compound  space group  case  method  remark  result
α-cristobalite SiO$_{2}$(101) with a single-silanol density of 4.9 nm⁻²  -  band of the symmetric C-H stretch of CH3 bonded to N (6 modes per cell) at the reacting site after the step O-H* + Mo(NMe2)4 → O-Mo(NMe2)3* + HNMe2, computational cell 1.6 nm² in area  r2SCAN+rVV10  the product may have lower forms  mean length of the bonds involved in the stretch 1.099 Å; Cartesian interatomic force constant along the bond 28.2 eV/Å²
cubic ordered ZnSe$_{0.25}$S$_{0.75}$  P$\bar{4}$3m, No. 215  Co$_{\mathrm{Zn}}$, ordered phase of the alloy, optimal growth conditions for incorporation, chemical potentials of 0 eV (Co) and -0.91 eV (Zn) relative to their elemental references  r2SCAN with HSE06 band edges  not checked against measurements  charge-state 0 formation energy (E$_{F}$ at the VB maximum) 0.13 eV; charge-state -1 formation energy (E$_{F}$ at the VB maximum) 2.67 eV; charge-state -2 formation energy (E$_{F}$ at the VB maximum) 6.67 eV; defect formation energy E^f for a mid-gap Fermi level 0.13 eV
MFM capacitor at V = 0 (film: Pca21 Hf$_{0.5}$Zr$_{0.5}$O$_{2}$ (001), both electrodes: W (110))  -  8 cation planes thick, ordered alloy, bcc W strained to fit the film, abrupt single-domain model, polarization counted from cubic fluorite, with Mo in place of the metal of the electrode's first plane at its top interface, polarized away from the top interface, planes counted from the interface that the polarization points away from  r2SCAN+rVV10  not checked against measurements  layer-projected DOS at the Fermi energy, cation layer 1 0.090 per eV per cation; layer-projected DOS at the Fermi energy, cation layer 2 0.0047 per eV per cation; layer-projected DOS at the Fermi energy, cation layer 3 0.00024 per eV per cation; layer-projected DOS at the Fermi energy, cation layer 4 1.9e-05 per eV per cation; layer-projected DOS at the Fermi energy, cation layer 5 5.1e-05 per eV per cation; layer-projected DOS at the Fermi energy, cation layer 6 0.00061 per eV per cation
amorphous In-Ga-Zn oxide (In:Ga:Zn = 3:2:1)  -  O atom (neighbours Ga at 1.82 Å (which has 4 O), Zn at 1.97 Å (4 O), In at 2.07 Å (5 O)), defect-free, quenched sample 2, 1 eV broadening, energy scale calibrated to ZnO's measured peak  r2SCAN with a full core hole  not checked against measurements; a learned potential made the glass  σ$_{peak}$ (O K-edge absorption, 1st of 2 peaks) 1.17 Mb; oxygen K-edge photoabsorption cross section at peak 2 of 2 0.36 Mb
CH$_{3}$CH(CH$_{3}$)N* → CH$_{3}$C(CH$_{3}$)N* + H* step on the (001) face of Al/Cu-terminated η2-CuAl, indexed with b < c < a  -  -  harmonic transition-state theory on rev-vdW-DF2  this method missed its lab check on barriers  log10 of the forward rate constant in s⁻¹ at 200 °C 12.8; log10 of the forward rate constant in s⁻¹ at 300 °C 12.7; log10 of the forward rate constant in s⁻¹ at 400 °C 12.7; log10(k$_{rev}$/s⁻¹) at 300 °C, per site at unit coverages 8.6
orthorhombic HfO$_{2}$ (hafnia)  Pca2$_{1}$, No. 29  nearest-neighbor O$_{\mathrm{i}}$–O$_{\mathrm{i}}$ pair, charge -1, spin 1/2, about C1 symmetry, nucleus: O with 1 O at 2.01 Å and 3 Hf at 2.05 to 2.29 Å, part of the defect, 2.01 Å from the atom with the most spin  r2SCAN on HSE06 geometries  this charge is never the stable one; the electron may be partly the host's own; in a test radical the isotropic part was over 25% off the all-electron value  isotropic hyperfine parameter a for ¹⁷O -99.7 MHz; axial component of the ¹⁷O hyperfine tensor, (A∥ − A$_{iso}$)/2 -60.6 MHz
thulium-doped ZrO$_{2}$ in the polar Pca2_1 phase, Tm on 6.25% of cation sites with compensating V_O on 1.56% of O sites  -  fully relaxed, single Zr$_{30}$Tm$_{2}$O$_{63}$ SQS  DFT (LDA)  not checked against measurements  cell parameter a 5.218 Å; unit-cell edge b 5.029 Å; lattice constant c 5.056 Å
Zn$_{2}$SiO$_{4}$ in the amorphous state  -  reaction Zn-O + H2 → Zn-H + H-O of one molecule with one Zn-O bond, product, typical 1.94 Å bond, attacked Zn [4 O], leaving O [1 Si, 2 Zn, 101° and 134° to the bond]  r2SCAN+rVV10  a learned potential made the glass; other bonds change too; reducing the cations instead may be far more favourable  Zn–O distance (attacked atom to leaving atom) 2.62 Å; distance from the molecule-derived attacking H to the attacked Zn site 1.57 Å; distance between the molecule's attacking and transferred hydrogen atoms 2.82 Å; distance between the leaving-group oxygen and the transferring hydrogen 1.01 Å
reaction cyclo[C(CH$_{3}$)CH$_{2}$CH$_{2}$CH$_{2}$CH$_{2}$]* → cyclo[C(CH$_{3}$)CH$_{2}$CH$_{2}$CH$_{2}$CH]* + H* on Si-terminated HfSi(210) (axes b < c < a)  -  -  optB88-vdW//rev-vdW-DF2  the same calculation in rev-vdW-DF2 missed its lab check  reaction barrier measured from the adsorbed reactant 0.45 eV
third transition state for cleavage of the In-O bond of In(OH)$_{2}$(H$_{2}$O)-OIn(OH)$_{2}$(H$_{2}$O), a cluster model of In$_{2}$O$_{3}$, by HF$_{2}$⁻ in the presence of NH$_{4}$⁺ in aqueous solution  -  3 further explicit waters, etchant at 1 mol/L, its parts already together, a path on which the metal first binds the new group; at this point: In-O breaks  ωB97M-V/SMD//B3LYP-D4  -  In–O(leaving group) Wiberg bond index 0.07; intrinsic atomic orbital partial charge on the central indium atom 1.60 e; charge of the departing O atom in the intrinsic atomic orbital basis -0.93 e
tetragonal TiTaN$_{2}$  I4$_{1}$/amd, No. 141  Pd$_{\mathrm{Ti}}$, alloy with an ordered atomic arrangement  RPBE on r2SCAN geometries  not checked against measurements  defect formation energy of dissolved Pd, chemical potentials fixed by bulk Pd and bulk Ti 4.65 eV
Sn(CH$_{3}$O)$_{3}$Cl + CH$_{3}$OH → Sn(CH$_{3}$O)$_{4}$ + HCl (gas-phase protonolysis)  -  -  PW6B95-D3(BJ)//ωB97X-D3(BJ)  the same calculation in ωB97M-V missed its lab check on activation energies; the saddle lies below the separated products  ΔH‡ (298 K, singlet path, vs. separated reactants) 41.9 kJ mol⁻¹
AlN (aluminum nitride)  -  nearest-neighbor S$_{\mathrm{N}}$–V$_{\mathrm{Al}}$ pair, charge 0, spin 1, about Cs symmetry, nucleus: S with 3 Al at 2.25 Å, part of the defect, 2.98 Å from the atom with the most spin  DD-PBE0 on HSE06 geometries  -  ³³S nuclear quadrupole coupling constant 2.81 MHz; ∫(ρ↑ − ρ↓) dV over the atom's Voronoi cell 0.087 electrons
the gas-phase oxidative addition CuI + N2H4 → Cu(NH2)2I  -  -  transition-state theory with Eckart tunneling on ωB97M-V//ωB97X-D3(BJ)  this method missed its lab check on rates; spin-contaminated; part of the path wasn't followed, so the barrier may be higher; may be far slower at low pressure; the pair may be trapped as a complex  log₁₀ of the rate coefficient in cm³ molecule⁻¹ s⁻¹ at 100 °C in the high-pressure limit -18.7; log₁₀ of the rate coefficient in cm³ molecule⁻¹ s⁻¹ at 200 °C in the high-pressure limit -17.6; log₁₀ of the rate coefficient in cm³ molecule⁻¹ s⁻¹ at 300 °C in the high-pressure limit -16.8; log₁₀ of the rate coefficient in cm³ molecule⁻¹ s⁻¹ at 400 °C in the high-pressure limit -16.3
HCOO adsorbed on Mo(110) precovered with 5.3 I per nm²  -  1.12 nm² cell  RPBE//rev-vdW-DF2  the same calculation in rev-vdW-DF2 missed its lab check on clean surfaces  E$_{form}$ (ref. H$_{2}$O(g), CH$_{4}$(g), H$_{2}$(g)) 1.80 eV; shift in adsorption energy vs. the clean surface (positive if weaker) 0.81 eV
amorphous In-Ga oxide (In:Ga = 1:2)  -  H atom (neighbours Ga at 1.52 Å (which has 3 O); nearest O at 2.38 and 2.56 Å) at interstitial H (charge -1; as H on metal; nearest metals Ga at 1.5 Å, Ga at 2.8 Å, Ga at 3.0 Å, Ga at 3.3 Å and In at 3.4 Å)  HSE06 on r2SCAN geometries  such values missed their lab check, which had only other elements; a learned potential made the glass; usually not the lowest form at this charge  nuclear quadrupole coupling constant C_Q of ²H 0.088 MHz; EFG asymmetry parameter η 0.02
aqueous Si(GeH$_{3}$)(OH)$_{2}$-GeH$_{3}$ + F⁻ reaction (Si–Ge cleavage, SiGe cluster model)  -  1 explicit waters beyond the reactants, c(etchant) = 1 mol/L, associative  r2SCAN-D4/SMD//B3LYP-D4  this method missed its lab check; with so few waters the separated reactants lie too high, so the etchant seems too reactive  ΔG(separated reactants → reactant complex) at 25 °C -23.4 kJ mol⁻¹; G(TS1) − G(separated reactants) for Si–F formation at 25 °C 4.7 kJ mol⁻¹; free energy of intermediate 1 (adduct) at 25 °C with respect to the separated reactants -23.3 kJ mol⁻¹; Gibbs energy of the Si–Ge cleavage transition state (TS2) at 25 °C measured from the reactants at infinite separation -20.7 kJ mol⁻¹; relative free energy of the bond-cleaved second intermediate bearing a new group on its center (25 °C, sum of isolated reactants set to zero) -42.4 kJ mol⁻¹; free energy of the H-transfer transition state TS3 relative to the isolated reactants at 25 °C -36.6 kJ mol⁻¹
gaseous Pt(NH2)2F4  -  -  ωB97M-V//ωB97X-D3(BJ)  spin-contaminated; a species has a lower, rearranged form  singlet–triplet splitting E(T) − E(S) 4.4 kJ mol⁻¹
fluorinated (111)-oriented slab of bixbyite In$_{2}$O$_{3}$ with 3.4 × 10¹⁴ fluorine atoms per cm²  -  ligand transfer F* + Ga(NMe2)3 → NMe2* + GaF(NMe2)2, which hands NMe2 to a top In atom (originally bonded to 3 O and 3 F), periodic surface cell, 1.78 nm² in area  rev-vdW-DF2//r2SCAN+rVV10  r2SCAN+rVV10 missed its lab check on barriers; a higher saddle may lie on the way; its electronic state is in doubt  reverse activation energy from the adsorbed products 0.43 eV
periodic bulk crystal of MnCl$_{2}$  R-3m  etch reaction MnCl2(s) + 2 SMe2(g) → MnCl2(SMe2)2(g)  r2SCAN+rVV10  -  energy of the overall reaction per atom removed 0.39 eV
cubic C (carbon)  Fd$\bar{3}$m, No. 227  nearest-neighbor Be$_{\mathrm{C}}$–S$_{\mathrm{C}}$ pair, charge -1, spin 1/2, about Cs symmetry, nucleus: C with 3 C at 1.51 Å and 1 Be at 1.61 Å, 2.54 Å from the atom with the most spin  PBEsol on HSE06 geometries  -  A$_{iso}$(¹³C) 20.6 MHz; ¹³C anisotropic hyperfine parameter b (A∥ = a + 2b) 1.47 MHz; ∫(ρ↑ − ρ↓) dV over the atom's Voronoi cell 0.023 electrons
tetragonal Ti$_{2}$N (dititanium nitride)  P4$_{2}$/mnm, No. 136  B$_{\mathrm{i}}$, another low-lying site, B displaces N and occupies its site, adjacent to 6 Ti (host N off the lattice sites), 0.04 Å from the nearest ideal N site  DFT-r2SCAN  rough, from a coarse k-mesh  relaxation volume ΔV$_{rel}$ 7.9 Å3
fully OH-terminated Si(111) surface  -  one impact of a neutral 25 eV Ar atom, incident along the normal, aimed at a point 0.1 Å from the highest Si atom, on a line that passes 0.70 Å from H 2.1 Å above the top and 0.18 Å from O 1.7 Å above the top, slab at 0 K, at the moment of the greatest force on the projectile  PBEsol on r2SCAN geometries  not checked against measurements; one trajectory, not a mean  E$_{pot}$ relative to the resting slab plus the isolated projectile 10.44 eV
SiH$_{2}$Cl$_{2}$(ads) → SiH$_{2}$Cl(ads) + Cl(ads) on Si-terminated NiSi$_{2}$(111), PF$_{3}$-precovered at 1.7 nm⁻²  -  slab area 1.15 × 10⁻¹⁴ cm² per cell  harmonic transition-state theory on r2SCAN+rVV10//rev-vdW-DF2  the same calculation in rev-vdW-DF2 missed its lab check on clean surfaces' barriers; an adsorbed state may be short-lived; only an estimate, as no saddle converged  log10 of the forward rate constant in s⁻¹ at 200 °C 6.1; log10 of the forward rate constant in s⁻¹ at 300 °C 7.2; log10 of the forward rate constant in s⁻¹ at 400 °C 7.9; log10(k$_{rev}$/s⁻¹) at 300 °C, per site at unit coverages -2.9